Calculations on silver titanium oxide (Ag2Ti4O9) (space group C2/m) with r²SCAN yield an electrons per atom (filled shells, Ag 4d) of 9.8, a band centre from the valence band top (filled shells, Ag 4d) of -2.25 eV, an electrons per atom (filled shells, Ti 3d) of 2.0, a band centre from the valence band top (filled shells, Ti 3d) of -4.29 eV, an electrons per atom (filled shells, O 2p) of 4.9 and a band centre from the valence band top (filled shells, O 2p) of -3.66 eV.

With r²SCAN, we obtain for vanadium silicide (V5Si) (space group Cmmm) a mean Bader charge (V) of 0.26 e and a mean Bader charge (Si) of -1.28 e.

With r²SCAN, we obtain for L12 Pt3Zn (space group Pm-3m) a bulk modulus of 236 GPa.

With r²SCAN, we obtain for intermetallic Ti2V2Mo (space group C2/m) a quadrupole coupling size (V) of 1.96 MHz, a highest NQR line (V) of 0.421 MHz, a field gradient Vzz (Mo) of 3.48 ×10²¹ V/m², a field gradient's asymmetry (Mo) of 0.59, a quadrupole coupling size (Mo) of 1.85 MHz and a highest NQR line (Mo) of 0.524 MHz.

Calculations on sodium manganese iodide (NaMnI4) (space group C2/m) with HSE yield a computed gap of one spin of 3.21 eV.

Calculations on intermetallic Ta5Nb4In2 (space group C2/m) with r²SCAN yield an electrons per atom (filled shells, In 5p) of 2.4 and a band centre from the Fermi level (filled shells, In 5p) of -2.75 eV.

With r²SCAN, we obtain for intermetallic LaMgAl (space group P63/mmc) a quadrupole coupling size (Mg) of 0.830 MHz, a highest NQR line (Mg) of 0.249 MHz, a field gradient Vzz (Al) of -1.32 ×10²¹ V/m², a field gradient's asymmetry (Al) of 0.00, a quadrupole coupling size (Al) of 4.68 MHz and a highest NQR line (Al) of 1.41 MHz.

With r²SCAN, we obtain for tin tungstate (space group P21/c) a bulk over shear modulus of 1.97, a longitudinal sound speed of 3.75 km/s, a transverse sound speed of 2.06 km/s, a mean sound speed of 2.30 km/s, a Debye temperature of 280 K and a minimum lattice thermal conductivity of 0.73 W/(m K).